DFT results

According to revPBE, CsCl-type RhZr has a density of states within about 0.2 eV of the Fermi energy of 0.979 states/eV per atom and a mean carrier speed at the Fermi energy of 5.340 10⁵ m/s.
According to rev-vdW-DF2, manganese disulphide (R$\bar{3}$m) has a density of states within about 0.2 eV of the Fermi energy of 0.406 states/eV per atom, a mean carrier speed at the Fermi energy of 2.574 10⁵ m/s, a spin polarisation in the vicinity of the Fermi level of -20.80 %, a largest single-site spin moment (m$_{max}$) of 2.712 μ_B and a ΔE relative to the pyrite structure of -0.500 meV/atom. In the lab, MnS2 (Pa-3) shows an ordered moment of 5 μB (for Mn, 4.2 K).
According to LDA, α-elemental tin has a density of states within about 0.2 eV of the Fermi energy of 0.062 states/eV per atom, a G$_{VRH}$ of 23.54 GPa, an isotropic Young's modulus in the Voigt–Reuss–Hill (VRH) scheme of 60.21 GPa, a c$_{11}$ of 67.17 GPa, a c$_{12}$ of 34.60 GPa and a c$_{44}$ of 30.12 GPa. Experimentally, it has a C11 of 69 GPa (semiconducting form), a C12 of 29.3 GPa (semiconducting form) and a C44 of 36.2 GPa (gray tin, 300 K). Experimentally, Sn (I41/amd) has a Young's modulus of 50 GPa (293 K, annealed). Experimentally, Sn (β, I41/amd) has a shear modulus of 18 GPa.
At the MS2 level, Be2SbTaAs4 (Pmm2) shows a density of states within about 0.2 eV of the Fermi energy of 0.418 states/eV per atom.
At the PBEsol level, Bi$_{2}$FeAlO$_{6}$ (bismuth iron aluminum oxide) (P4/mmm) (at 4.5 GPa) shows a density of states within about 0.2 eV of the Fermi energy of 0.294 states/eV per atom and a spin polarisation in the vicinity of the Fermi level of -59.12 %.
At the rSCAN level, TiMo$_{3}$C$_{4}$ (titanium molybdenum carbide) (P3m1) shows a density of states within about 0.2 eV of the Fermi energy of 0.465 states/eV per atom.
According to PBEsol, Ni$_{4}$HfZrSi$_{4}$ (nickel hafnium zirconium silicide) (Cmmm) (+0.5% uniaxial strain along [010]) has a density of states within about 0.2 eV of the Fermi energy of 0.545 states/eV per atom, an energy difference ΔE with respect to the unstrained lattice of 0.191 meV/atom and an axial stress under uniaxial loading (tensile positive) of 0.901 GPa.
According to LDA, YCo5 (P6/mmm) has a density of states within about 0.2 eV of the Fermi energy of 1.711 states/eV per atom and a spin polarisation in the vicinity of the Fermi level of -66.47 %.